Calculated properties

formula & symmetry & case & method & ionization potential [eV] \\
\hline
InTe & #160 & (0001) facet, outermost layer Te, subsurface In, from the bulk band edges & r²SCAN+rVV10 & 4.80 \\
La11Y5O24 & #5 & (1 1 0) facet, outermost layer LaO2, subsurface La3O4, from the bulk band edges & r²SCAN & 4.15 \\